* TlLaHgBr6 (P312), at 1 GPa: SevenNet-0 (machine-learned potential) lowest zone-center optical phonon frequency (negative if imaginary) 11.38 1/cm